Relaxed structures from a DFT study of SiH3SiHSiH3 adsorbed on Si-terminated tetragonal MoSi2(112) precovered with 3.6 (Cp) per nm²

They can include metastable forms and reference structures, such as a clean host or a free molecule. Learned potentials proposed many of the starting structures, and made any amorphous part.

A slab (C30H37Mo32Si83), relaxed in rev-vdW-DF2 with the first 64 atoms held:
182
Lattice="12.8556 0 0 -0.0108 12.8556 0 0 0 27.5" pbc="T T F"
Si 0.033 0.033 6
Si 6.461 0.033 6
Si 3.244 3.247 6
Si 9.672 3.247 6
Si 0.028 6.461 6
Si 6.456 6.461 6
Si 3.239 9.675 6
Si 9.667 9.675 6
Si 4.03 0.817 6.673
Si 10.458 0.817 6.673
Si 0.814 4.031 6.673
Si 7.242 4.031 6.673
Si 4.025 7.245 6.673
Si 10.453 7.245 6.673
Si 0.808 10.459 6.673
Si 7.236 10.459 6.673
Mo 1.63 1.631 7.321
Mo 8.058 1.631 7.321
Mo 4.841 4.845 7.321
Mo 11.269 4.845 7.321
Mo 1.624 8.059 7.321
Mo 8.052 8.059 7.321
Mo 4.836 11.273 7.321
Mo 11.263 11.273 7.321
Si 5.657 2.445 7.968
Si 12.085 2.445 7.968
Si 2.44 5.659 7.968
Si 8.868 5.659 7.968
Si 5.652 8.873 7.968
Si 12.079 8.873 7.968
Si 2.435 12.087 7.968
Si 8.863 12.087 7.968
Si 0.015 0.015 8.641
Si 6.443 0.015 8.641
Si 3.226 3.229 8.641
Si 9.654 3.229 8.641
Si 0.01 6.443 8.641
Si 6.438 6.443 8.641
Si 3.221 9.657 8.641
Si 9.649 9.657 8.641
Mo 4.042 0.829 9.289
Mo 10.47 0.829 9.289
Mo 0.826 4.043 9.289
Mo 7.253 4.043 9.289
Mo 4.037 7.257 9.289
Mo 10.465 7.257 9.289
Mo 0.82 10.471 9.289
Mo 7.248 10.471 9.289
Si 1.642 1.643 9.937
Si 8.069 1.643 9.937
Si 4.853 4.857 9.937
Si 11.281 4.857 9.937
Si 1.636 8.071 9.937
Si 8.064 8.071 9.937
Si 4.847 11.285 9.937
Si 11.275 11.285 9.937
Si 5.639 2.427 10.609
Si 12.066 2.427 10.609
Si 2.422 5.641 10.609
Si 8.85 5.641 10.609
Si 5.633 8.855 10.609
Si 12.061 8.855 10.609
Si 2.417 12.069 10.609
Si 8.845 12.069 10.609
Mo 9.655 3.226 11.236
Mo 0.019 0.016 11.253
Mo 6.446 0.015 11.255
Mo 3.224 3.229 11.26
Mo 0.007 6.441 11.255
Mo 6.431 6.436 11.252
Mo 3.216 9.656 11.261
Mo 9.645 9.665 11.251
Si 10.446 0.818 11.827
Si 4.027 0.818 11.87
Si 0.813 4.024 11.873
Si 7.239 4.028 11.885
Si 4.016 7.242 11.883
Si 10.451 7.235 11.87
Si 7.234 10.446 11.869
Si 0.811 10.454 11.872
Si 8.053 1.641 12.73
Si 4.827 4.841 12.734
Si 11.283 11.261 12.721
Si 1.634 1.649 12.775
Si 11.271 4.867 12.78
Si 1.623 8.06 12.755
Si 8.047 8.071 12.774
Si 4.832 11.278 12.757
Mo 12.043 2.412 13.136
Mo 2.404 5.63 13.144
Mo 8.841 5.634 13.11
Mo 5.62 8.848 13.124
Mo 12.047 8.85 13.129
Mo 2.415 12.067 13.136
Mo 5.635 2.422 13.151
Mo 8.835 12.054 13.151
Si 0.073 0.019 13.848
Si 6.449 0.065 13.84
Si 9.666 3.271 13.809
Si 6.464 6.453 13.829
Si 9.651 9.716 13.836
Si 3.24 3.281 13.87
Si 0.013 6.517 13.857
Si 3.246 9.672 13.859
Si 10.476 0.729 14.272
Si 3.965 0.84 14.465
Si 7.249 3.955 14.518
Si 0.592 4.127 14.466
Si 4.019 7.133 14.503
Si 10.23 7.378 14.473
Si 0.781 10.43 14.473
Si 7.044 10.562 14.477
H 11.128 10.571 16.204
H 7.911 0.618 16.283
H 7.426 9.193 16.325
C 4.018 0.688 16.394
H 10.188 1.306 16.438
C 0.612 3.994 16.405
H 10.527 6.067 16.409
H 7.873 6.649 16.415
C 4.303 7.136 16.442
C 10.117 7.098 16.392
C 7.074 10.247 16.382
C 0.534 10.32 16.412
H 9.546 4.407 16.539
H 5.295 7.612 16.528
H 0.599 9.223 16.528
H 4.828 9.898 16.54
H 4.106 12.448 16.501
H 1.771 0.911 16.57
H 1.701 3.862 16.556
H 12.767 1.835 16.707
Si 8.193 3.793 16.731
H 4.896 4.94 16.692
C 12.044 10.897 16.695
C 2.745 1.245 16.907
H 0.479 6.204 16.921
C 8.715 7.148 16.896
H 6.126 1.242 17.017
Si 8.806 1.551 17.02
C 12.675 2.88 16.995
C 4.252 5.761 17.009
H 3.006 8.918 17.036
C 5.717 10.329 16.992
C 5.063 1.434 17.13
C 0.102 5.201 17.104
C 3.24 7.867 17.178
H 9.013 11.112 17.201
C 10.862 7.957 17.342
H 11.936 8.114 17.305
C 7.937 11 17.323
C 1.438 11.059 17.327
H 2.512 10.904 17.4
C 12.171 11.866 17.645
C 3.025 2.196 17.843
C 11.836 3.387 17.94
C 4.463 2.313 17.982
C 12.007 4.827 18.007
C 3.273 5.715 17.955
C 8.672 7.933 18.008
C 0.706 11.953 18.049
H 11.363 12.477 18.049
C 2.646 7.02 18.061
C 5.798 11.03 18.156
C 10.005 8.439 18.283
H 2.286 2.761 18.41
C 7.177 11.434 18.367
H 8.879 1.142 18.462
H 11.141 2.815 18.557
H 2.995 4.85 18.552
H 7.783 8.17 18.593
H 4.967 2.987 18.672
H 11.454 5.494 18.669
H 1.838 7.27 18.748
H 6.571 5.72 18.85
H 4.971 11.266 18.825
H 1.098 12.647 18.791
Si 7.525 4.575 18.862
H 10.265 9.098 19.111
H 7.53 12.003 19.226
H 6.907 3.457 19.642
H 8.785 4.968 19.567

A slab (C30H37Mo32Si83), relaxed in rev-vdW-DF2 with the first 64 atoms held:
182
Lattice="12.8556 0 0 -0.0108 12.8556 0 0 0 27.5" pbc="T T F"
Si 0.033 0.033 6
Si 6.461 0.033 6
Si 3.244 3.247 6
Si 9.672 3.247 6
Si 0.028 6.461 6
Si 6.456 6.461 6
Si 3.239 9.675 6
Si 9.667 9.675 6
Si 4.03 0.817 6.673
Si 10.458 0.817 6.673
Si 0.814 4.031 6.673
Si 7.242 4.031 6.673
Si 4.025 7.245 6.673
Si 10.453 7.245 6.673
Si 0.808 10.459 6.673
Si 7.236 10.459 6.673
Mo 1.63 1.631 7.321
Mo 8.058 1.631 7.321
Mo 4.841 4.845 7.321
Mo 11.269 4.845 7.321
Mo 1.624 8.059 7.321
Mo 8.052 8.059 7.321
Mo 4.836 11.273 7.321
Mo 11.263 11.273 7.321
Si 5.657 2.445 7.968
Si 12.085 2.445 7.968
Si 2.44 5.659 7.968
Si 8.868 5.659 7.968
Si 5.652 8.873 7.968
Si 12.079 8.873 7.968
Si 2.435 12.087 7.968
Si 8.863 12.087 7.968
Si 0.015 0.015 8.641
Si 6.443 0.015 8.641
Si 3.226 3.229 8.641
Si 9.654 3.229 8.641
Si 0.01 6.443 8.641
Si 6.438 6.443 8.641
Si 3.221 9.657 8.641
Si 9.649 9.657 8.641
Mo 4.042 0.829 9.289
Mo 10.47 0.829 9.289
Mo 0.826 4.043 9.289
Mo 7.253 4.043 9.289
Mo 4.037 7.257 9.289
Mo 10.465 7.257 9.289
Mo 0.82 10.471 9.289
Mo 7.248 10.471 9.289
Si 1.642 1.643 9.937
Si 8.069 1.643 9.937
Si 4.853 4.857 9.937
Si 11.281 4.857 9.937
Si 1.636 8.071 9.937
Si 8.064 8.071 9.937
Si 4.847 11.285 9.937
Si 11.275 11.285 9.937
Si 5.639 2.427 10.609
Si 12.066 2.427 10.609
Si 2.422 5.641 10.609
Si 8.85 5.641 10.609
Si 5.633 8.855 10.609
Si 12.061 8.855 10.609
Si 2.417 12.069 10.609
Si 8.845 12.069 10.609
Mo 9.655 3.225 11.233
Mo 0.02 0.015 11.255
Mo 6.445 0.014 11.258
Mo 3.226 3.226 11.256
Mo 0.002 6.444 11.251
Mo 6.432 6.436 11.254
Mo 3.219 9.657 11.261
Mo 9.644 9.666 11.257
Si 10.443 0.819 11.823
Si 4.028 0.819 11.874
Si 0.814 4.018 11.87
Si 7.237 4.029 11.889
Si 4.011 7.243 11.87
Si 10.448 7.239 11.87
Si 7.234 10.444 11.872
Si 0.815 10.453 11.872
Si 8.053 1.637 12.733
Si 4.832 4.848 12.749
Si 11.283 11.26 12.72
Si 1.634 1.651 12.771
Si 11.268 4.87 12.753
Si 1.635 8.059 12.765
Si 8.046 8.072 12.775
Si 4.83 11.269 12.756
Mo 12.041 2.415 13.131
Mo 2.398 5.625 13.116
Mo 8.844 5.632 13.113
Mo 5.617 8.841 13.132
Mo 12.048 8.853 13.132
Mo 2.416 12.068 13.144
Mo 5.639 2.419 13.159
Mo 8.835 12.053 13.154
Si 6.442 0.051 13.839
Si 9.685 3.268 13.802
Si 6.492 6.437 13.844
Si 0.014 6.528 13.846
Si 0.082 0.025 13.853
Si 3.244 3.284 13.865
Si 3.248 9.665 13.868
Si 9.652 9.708 13.852
Si 10.502 0.704 14.265
Si 3.952 0.842 14.479
Si 7.327 3.877 14.543
Si 0.521 4.183 14.459
Si 4.113 7.051 14.455
Si 10.261 7.354 14.475
Si 0.787 10.421 14.466
Si 7.047 10.539 14.485
H 3.475 5.605 16.242
H 8.111 0.539 16.338
H 10.371 1.243 16.324
C 4.064 0.887 16.438
C 0.597 4.026 16.396
H 9.729 4.348 16.436
H 10.655 6.056 16.422
C 3.879 6.629 16.355
C 10.232 7.082 16.398
H 7.297 9.145 16.36
C 7.005 10.215 16.394
C 0.611 10.419 16.41
H 11.224 10.847 16.392
H 1.681 3.814 16.456
H 7.994 6.632 16.487
H 4.747 9.931 16.493
H 12.658 1.897 16.629
H 1.946 7.81 16.565
H 0.579 9.335 16.603
H 6.284 1.193 16.745
Si 8.392 3.734 16.725
H 3.983 12.673 16.687
H 1.909 1.506 16.756
C 12.207 11.126 16.771
C 5.282 1.58 16.898
C 2.956 1.747 16.9
C 8.845 7.141 16.937
C 5.628 10.391 16.935
Si 9.028 1.494 17.009
C 12.65 2.924 16.99
C 2.928 7.588 16.976
H 5.95 6.057 17.091
H 0.671 6.197 17.077
C 0.236 5.211 17.211
C 5.067 6.676 17.238
H 12.069 8.129 17.223
H 2.71 10.838 17.172
H 8.947 11.043 17.246
C 1.659 11.121 17.186
C 10.996 7.981 17.291
C 7.863 10.978 17.332
C 4.922 2.741 17.522
C 3.483 2.843 17.534
C 12.508 12.131 17.642
C 1.08 12.122 17.907
C 11.924 3.418 18.031
H 5.587 3.485 17.953
H 2.927 3.653 18.007
C 8.825 7.977 18.013
C 3.511 8.133 18.08
C 5.694 11.159 18.056
H 11.797 12.828 18.087
C 12.195 4.838 18.167
C 4.836 7.561 18.246
C 10.162 8.501 18.232
C 7.08 11.518 18.306
H 9.215 1.076 18.44
H 7.949 8.242 18.604
H 1.593 12.814 18.573
H 11.249 2.851 18.673
H 3.07 8.887 18.732
H 4.854 11.461 18.683
H 11.746 5.495 18.913
Si 7.946 4.399 18.961
H 10.441 9.193 19.026
H 6.978 5.517 19.141
H 5.523 7.817 19.052
H 7.421 12.135 19.137
H 9.263 4.785 19.555
H 7.424 3.217 19.717

A slab (C30H37Mo32Si83), relaxed in rev-vdW-DF2 with the first 64 atoms held:
182
Lattice="12.8556 0 0 -0.0108 12.8556 0 0 0 27.5" pbc="T T F"
Si 0.033 0.033 6
Si 6.461 0.033 6
Si 3.244 3.247 6
Si 9.672 3.247 6
Si 0.028 6.461 6
Si 6.456 6.461 6
Si 3.239 9.675 6
Si 9.667 9.675 6
Si 4.03 0.817 6.673
Si 10.458 0.817 6.673
Si 0.814 4.031 6.673
Si 7.242 4.031 6.673
Si 4.025 7.245 6.673
Si 10.453 7.245 6.673
Si 0.808 10.459 6.673
Si 7.236 10.459 6.673
Mo 1.63 1.631 7.321
Mo 8.058 1.631 7.321
Mo 4.841 4.845 7.321
Mo 11.269 4.845 7.321
Mo 1.624 8.059 7.321
Mo 8.052 8.059 7.321
Mo 4.836 11.273 7.321
Mo 11.263 11.273 7.321
Si 5.657 2.445 7.968
Si 12.085 2.445 7.968
Si 2.44 5.659 7.968
Si 8.868 5.659 7.968
Si 5.652 8.873 7.968
Si 12.079 8.873 7.968
Si 2.435 12.087 7.968
Si 8.863 12.087 7.968
Si 0.015 0.015 8.641
Si 6.443 0.015 8.641
Si 3.226 3.229 8.641
Si 9.654 3.229 8.641
Si 0.01 6.443 8.641
Si 6.438 6.443 8.641
Si 3.221 9.657 8.641
Si 9.649 9.657 8.641
Mo 4.042 0.829 9.289
Mo 10.47 0.829 9.289
Mo 0.826 4.043 9.289
Mo 7.253 4.043 9.289
Mo 4.037 7.257 9.289
Mo 10.465 7.257 9.289
Mo 0.82 10.471 9.289
Mo 7.248 10.471 9.289
Si 1.642 1.643 9.937
Si 8.069 1.643 9.937
Si 4.853 4.857 9.937
Si 11.281 4.857 9.937
Si 1.636 8.071 9.937
Si 8.064 8.071 9.937
Si 4.847 11.285 9.937
Si 11.275 11.285 9.937
Si 5.639 2.427 10.609
Si 12.066 2.427 10.609
Si 2.422 5.641 10.609
Si 8.85 5.641 10.609
Si 5.633 8.855 10.609
Si 12.061 8.855 10.609
Si 2.417 12.069 10.609
Si 8.845 12.069 10.609
Mo 0.017 0.017 11.241
Mo 6.449 0.012 11.255
Mo 3.226 3.222 11.251
Mo 9.651 3.229 11.252
Mo 0.008 6.437 11.25
Mo 6.435 6.444 11.252
Mo 3.218 9.657 11.265
Mo 9.646 9.661 11.258
Si 10.456 0.807 11.837
Si 4.024 0.812 11.867
Si 0.796 4.034 11.87
Si 7.239 4.028 11.892
Si 4.03 7.237 11.87
Si 10.444 7.236 11.867
Si 0.803 10.457 11.861
Si 7.231 10.456 11.879
Si 1.644 1.628 12.745
Si 8.044 1.643 12.745
Si 4.835 4.858 12.732
Si 1.618 8.065 12.736
Si 11.287 4.844 12.785
Si 8.064 8.053 12.758
Si 4.84 11.263 12.763
Si 11.281 11.274 12.75
Mo 5.621 2.42 13.141
Mo 12.052 2.399 13.142
Mo 2.406 5.627 13.123
Mo 8.843 5.636 13.127
Mo 5.632 8.842 13.148
Mo 12.052 8.843 13.119
Mo 2.407 12.055 13.137
Mo 8.832 12.057 13.157
Si 0.056 0.036 13.848
Si 6.47 0.019 13.834
Si 3.295 3.25 13.838
Si 9.633 3.3 13.847
Si 0.079 6.461 13.85
Si 6.461 6.488 13.841
Si 9.699 9.648 13.849
Si 3.227 9.698 13.87
Si 10.369 0.845 14.279
Si 3.854 7.308 14.441
Si 0.703 10.469 14.446
Si 4.074 0.705 14.462
Si 0.964 3.751 14.458
Si 7.015 4.12 14.531
Si 10.549 7.091 14.463
Si 7.321 10.315 14.512
H 11.061 11.123 16.101
H 0.173 4.869 16.317
H 2.746 0.848 16.429
C 3.851 0.771 16.375
C 0.74 3.91 16.361
H 4.21 5.957 16.354
C 3.981 7.039 16.358
C 10.38 7.07 16.403
C 0.386 10.46 16.369
C 7.28 10.602 16.447
H 7.616 0.006 16.462
H 9.286 7.188 16.489
C 12.038 11.313 16.543
H 10.562 4.809 16.637
H 0.262 9.383 16.558
H 6.188 10.583 16.608
H 4.125 11.38 16.646
H 9.536 1.94 16.734
H 11.793 2.56 16.688
H 6.072 7.818 16.716
Si 7.384 4.367 16.896
H 8.213 5.613 16.916
H 1.748 6.986 16.852
C 7.9 11.891 16.857
H 4.336 2.913 16.954
H 2.737 4.759 17.048
C 10.889 5.793 16.964
C 5.026 7.86 17.005
H 10.962 9.168 17.002
C 4.355 12.38 17.005
C 4.512 1.857 17.14
C 12.745 2.921 17.072
C 2.728 7.411 17.064
C 11.129 8.108 17.139
C 1.421 11.13 17.17
C 1.908 4.091 17.256
H 7.784 8.525 17.285
C 7.989 9.593 17.284
H 2.419 10.735 17.306
C 12.376 12.385 17.324
H 11.718 0.343 17.599
C 0.908 12.27 17.716
Si 8.815 2.718 17.801
C 8.842 11.654 17.808
C 11.828 6.071 17.914
C 11.979 7.51 18.02
C 3.027 8.355 18.001
C 4.45 8.643 17.959
C 5.174 12.713 18.038
C 5.266 1.304 18.129
C 8.89 10.23 18.081
H 1.462 0.12 18.34
C 0.47 2.623 18.266
H 9.459 12.402 18.303
C 1.729 3.339 18.376
H 4.48 4.913 18.456
H 12.383 5.338 18.499
H 8.075 1.726 18.632
H 4.965 9.362 18.597
H 9.849 3.363 18.668
Si 5.947 4.879 18.718
H 12.659 8.018 18.704
H 2.316 8.831 18.676
H 5.718 12.022 18.682
H 9.544 9.755 18.81
H 5.836 1.841 18.884
H 0.064 1.962 19.03
H 2.416 3.273 19.219
H 6.378 6.208 19.24
H 6.184 3.873 19.801

A slab (C30H37Mo32Si83), relaxed in rev-vdW-DF2 with the first 64 atoms held:
182
Lattice="12.8556 0 0 -0.0108 12.8556 0 0 0 27.5" pbc="T T F"
Si 0.033 0.033 6
Si 6.461 0.033 6
Si 3.244 3.247 6
Si 9.672 3.247 6
Si 0.028 6.461 6
Si 6.456 6.461 6
Si 3.239 9.675 6
Si 9.667 9.675 6
Si 4.03 0.817 6.673
Si 10.458 0.817 6.673
Si 0.814 4.031 6.673
Si 7.242 4.031 6.673
Si 4.025 7.245 6.673
Si 10.453 7.245 6.673
Si 0.808 10.459 6.673
Si 7.236 10.459 6.673
Mo 1.63 1.631 7.321
Mo 8.058 1.631 7.321
Mo 4.841 4.845 7.321
Mo 11.269 4.845 7.321
Mo 1.624 8.059 7.321
Mo 8.052 8.059 7.321
Mo 4.836 11.273 7.321
Mo 11.263 11.273 7.321
Si 5.657 2.445 7.968
Si 12.085 2.445 7.968
Si 2.44 5.659 7.968
Si 8.868 5.659 7.968
Si 5.652 8.873 7.968
Si 12.079 8.873 7.968
Si 2.435 12.087 7.968
Si 8.863 12.087 7.968
Si 0.015 0.015 8.641
Si 6.443 0.015 8.641
Si 3.226 3.229 8.641
Si 9.654 3.229 8.641
Si 0.01 6.443 8.641
Si 6.438 6.443 8.641
Si 3.221 9.657 8.641
Si 9.649 9.657 8.641
Mo 4.042 0.829 9.289
Mo 10.47 0.829 9.289
Mo 0.826 4.043 9.289
Mo 7.253 4.043 9.289
Mo 4.037 7.257 9.289
Mo 10.465 7.257 9.289
Mo 0.82 10.471 9.289
Mo 7.248 10.471 9.289
Si 1.642 1.643 9.937
Si 8.069 1.643 9.937
Si 4.853 4.857 9.937
Si 11.281 4.857 9.937
Si 1.636 8.071 9.937
Si 8.064 8.071 9.937
Si 4.847 11.285 9.937
Si 11.275 11.285 9.937
Si 5.639 2.427 10.609
Si 12.066 2.427 10.609
Si 2.422 5.641 10.609
Si 8.85 5.641 10.609
Si 5.633 8.855 10.609
Si 12.061 8.855 10.609
Si 2.417 12.069 10.609
Si 8.845 12.069 10.609
Mo 0.017 0.017 11.241
Mo 6.449 0.013 11.255
Mo 3.226 3.222 11.251
Mo 9.652 3.229 11.252
Mo 0.008 6.437 11.251
Mo 6.435 6.444 11.252
Mo 3.218 9.658 11.265
Mo 9.647 9.661 11.258
Si 10.457 0.807 11.837
Si 4.024 0.812 11.867
Si 0.796 4.034 11.871
Si 7.239 4.029 11.892
Si 4.03 7.237 11.87
Si 10.444 7.236 11.867
Si 0.803 10.458 11.861
Si 7.231 10.456 11.879
Si 1.644 1.628 12.746
Si 8.043 1.644 12.744
Si 4.834 4.859 12.732
Si 1.618 8.066 12.736
Si 11.287 4.845 12.785
Si 8.065 8.054 12.758
Si 4.84 11.263 12.762
Si 11.281 11.275 12.75
Mo 5.621 2.42 13.141
Mo 12.052 2.399 13.142
Mo 2.406 5.628 13.123
Mo 8.842 5.636 13.127
Mo 5.633 8.843 13.148
Mo 12.052 8.844 13.119
Mo 2.407 12.056 13.137
Mo 8.832 12.058 13.157
Si 0.056 0.037 13.848
Si 6.469 0.019 13.833
Si 3.294 3.251 13.839
Si 9.632 3.301 13.847
Si 0.078 6.462 13.85
Si 6.461 6.489 13.841
Si 9.698 9.649 13.849
Si 3.227 9.699 13.87
Si 10.366 0.849 14.279
Si 3.854 7.309 14.44
Si 0.702 10.471 14.447
Si 4.074 0.707 14.462
Si 0.963 3.754 14.459
Si 7.011 4.123 14.531
Si 10.546 7.094 14.464
Si 7.318 10.321 14.512
H 11.06 11.134 16.096
H 0.183 4.879 16.32
H 4.209 5.953 16.348
C 3.852 0.771 16.375
H 2.747 0.856 16.43
C 0.744 3.916 16.362
C 3.988 7.036 16.357
C 10.377 7.074 16.404
C 0.382 10.462 16.37
C 7.278 10.614 16.446
H 7.608 0.019 16.456
H 9.282 7.188 16.49
C 12.037 11.321 16.54
H 10.567 4.814 16.641
H 0.253 9.386 16.558
H 6.186 10.592 16.608
H 4.11 11.376 16.637
H 9.573 2.001 16.746
H 11.79 2.578 16.697
H 6.085 7.8 16.708
Si 7.375 4.384 16.897
H 8.191 5.638 16.911
H 1.757 6.995 16.861
C 7.894 11.905 16.852
H 4.353 2.907 16.965
H 2.749 4.752 17.04
C 10.891 5.8 16.966
C 5.041 7.848 17.001
H 10.952 9.175 16.997
C 4.346 12.373 17.002
C 4.519 1.849 17.147
C 12.746 2.933 17.077
C 2.74 7.414 17.069
C 11.123 8.116 17.136
C 1.418 11.127 17.175
C 1.917 4.09 17.252
H 7.788 8.541 17.29
C 7.99 9.608 17.286
H 2.412 10.726 17.316
C 12.378 12.393 17.32
H 11.723 0.354 17.592
C 0.908 12.271 17.717
Si 8.817 2.75 17.809
C 8.838 11.673 17.804
C 11.832 6.084 17.913
C 11.979 7.523 18.015
C 3.049 8.354 18.008
C 4.474 8.633 17.961
C 5.164 12.696 18.039
C 5.267 1.285 18.136
C 8.89 10.251 18.08
H 1.464 0.119 18.342
C 0.475 2.63 18.268
H 9.454 12.425 18.296
C 1.739 3.338 18.372
H 4.473 4.941 18.457
H 12.392 5.353 18.498
H 8.076 1.733 18.608
H 4.996 9.346 18.599
H 9.82 3.399 18.708
Si 5.938 4.879 18.723
H 12.659 8.035 18.696
H 2.345 8.832 18.687
H 5.7 11.998 18.681
H 9.547 9.779 18.809
H 5.839 1.815 18.893
H 0.068 1.97 19.034
H 2.429 3.268 19.212
H 6.39 6.192 19.272
H 6.155 3.85 19.788

A slab (C30H30Mo32Si80), relaxed in rev-vdW-DF2 with the first 64 atoms held:
172
Lattice="12.8556 0 0 -0.0108 12.8556 0 0 0 27.5" pbc="T T F"
Si 0.033 0.033 6
Si 6.461 0.033 6
Si 3.244 3.247 6
Si 9.672 3.247 6
Si 0.028 6.461 6
Si 6.456 6.461 6
Si 3.239 9.675 6
Si 9.667 9.675 6
Si 4.03 0.817 6.673
Si 10.458 0.817 6.673
Si 0.814 4.031 6.673
Si 7.242 4.031 6.673
Si 4.025 7.245 6.673
Si 10.453 7.245 6.673
Si 0.808 10.459 6.673
Si 7.236 10.459 6.673
Mo 1.63 1.631 7.321
Mo 8.058 1.631 7.321
Mo 4.841 4.845 7.321
Mo 11.269 4.845 7.321
Mo 1.624 8.059 7.321
Mo 8.052 8.059 7.321
Mo 4.836 11.273 7.321
Mo 11.263 11.273 7.321
Si 5.657 2.445 7.968
Si 12.085 2.445 7.968
Si 2.44 5.659 7.968
Si 8.868 5.659 7.968
Si 5.652 8.873 7.968
Si 12.079 8.873 7.968
Si 2.435 12.087 7.968
Si 8.863 12.087 7.968
Si 0.015 0.015 8.641
Si 6.443 0.015 8.641
Si 3.226 3.229 8.641
Si 9.654 3.229 8.641
Si 0.01 6.443 8.641
Si 6.438 6.443 8.641
Si 3.221 9.657 8.641
Si 9.649 9.657 8.641
Mo 4.042 0.829 9.289
Mo 10.47 0.829 9.289
Mo 0.826 4.043 9.289
Mo 7.253 4.043 9.289
Mo 4.037 7.257 9.289
Mo 10.465 7.257 9.289
Mo 0.82 10.471 9.289
Mo 7.248 10.471 9.289
Si 1.642 1.643 9.937
Si 8.069 1.643 9.937
Si 4.853 4.857 9.937
Si 11.281 4.857 9.937
Si 1.636 8.071 9.937
Si 8.064 8.071 9.937
Si 4.847 11.285 9.937
Si 11.275 11.285 9.937
Si 5.639 2.427 10.609
Si 12.066 2.427 10.609
Si 2.422 5.641 10.609
Si 8.85 5.641 10.609
Si 5.633 8.855 10.609
Si 12.061 8.855 10.609
Si 2.417 12.069 10.609
Si 8.845 12.069 10.609
Mo 9.654 3.226 11.249
Mo 6.435 6.443 11.244
Mo 0.019 0.015 11.254
Mo 6.449 0.018 11.252
Mo 3.23 3.228 11.261
Mo 0.008 6.439 11.261
Mo 3.219 9.659 11.261
Mo 9.646 9.662 11.255
Si 10.45 0.815 11.842
Si 7.236 4.024 11.841
Si 4.019 0.821 11.871
Si 0.806 4.029 11.864
Si 4.017 7.245 11.878
Si 10.458 7.227 11.865
Si 7.239 10.445 11.869
Si 0.812 10.454 11.873
Si 8.06 1.632 12.713
Si 4.823 4.851 12.731
Si 4.827 11.274 12.73
Si 11.279 11.255 12.717
Si 1.633 1.648 12.782
Si 11.271 4.861 12.801
Si 1.624 8.06 12.771
Si 8.053 8.069 12.761
Mo 12.05 2.41 13.137
Mo 2.411 5.63 13.146
Mo 8.823 5.628 13.124
Mo 12.051 8.844 13.133
Mo 5.623 8.854 13.132
Mo 5.629 2.41 13.155
Mo 8.832 12.047 13.162
Mo 2.42 12.068 13.151
Si 0.065 0.013 13.841
Si 6.455 0.025 13.812
Si 6.433 6.493 13.821
Si 9.661 9.702 13.839
Si 3.25 3.246 13.868
Si 9.678 3.248 13.851
Si 0.027 6.487 13.87
Si 3.25 9.679 13.86
Si 10.465 0.729 14.293
Si 7.208 4.01 14.291
Si 10.232 7.348 14.45
Si 4.052 0.741 14.505
Si 0.763 4.006 14.456
Si 3.997 7.17 14.499
Si 0.765 10.435 14.47
Si 7.068 10.509 14.499
H 10.578 5.906 16.267
C 10.134 6.918 16.348
C 4.415 0.735 16.432
H 6.66 1.144 16.441
H 0.417 1.464 16.372
C 0.721 3.725 16.407
H 7.785 9.321 16.42
C 7.355 10.347 16.413
C 0.598 10.377 16.413
H 11.174 10.365 16.353
H 7.935 6.305 16.462
C 4.269 7.239 16.452
H 5.301 7.615 16.532
H 0.781 9.3 16.584
H 4.436 12.505 16.635
C 0.041 2.437 16.677
H 1.788 3.786 16.668
H 9.277 11.547 16.656
C 5.67 1.443 16.78
H 3.128 9.172 16.821
C 12.074 10.826 16.751
H 4.621 5.026 16.858
C 8.747 6.892 16.889
C 12.687 4.739 17.015
H 0.058 5.802 17.048
C 3.216 8.108 17.023
C 8.275 11.339 17.025
C 4.019 5.911 17.058
H 5.24 9.819 17.102
H 2.316 1.209 17.163
C 3.364 1.482 17.166
H 11.924 8.044 17.183
C 6.126 10.432 17.248
H 2.559 11.226 17.224
C 1.471 11.27 17.213
C 11.712 2.686 17.311
C 10.866 7.809 17.275
C 11.585 4.111 17.528
H 10.97 1.942 17.602
C 5.376 2.496 17.595
C 12.151 11.865 17.628
C 3.946 2.519 17.834
C 2.908 5.996 17.847
C 2.405 7.354 17.82
C 0.691 12.133 17.922
H 6.092 3.208 18.007
H 10.751 4.593 18.04
C 8.693 7.696 17.989
C 7.65 11.93 18.081
H 11.305 12.403 18.056
C 10.003 8.276 18.221
C 6.319 11.363 18.223
H 2.447 5.188 18.412
H 1.533 7.709 18.372
H 3.431 3.24 18.467
H 1.054 0.05 18.605
H 7.809 7.89 18.599
H 8.065 12.709 18.72
H 10.244 8.98 19.017
H 5.596 11.655 18.984
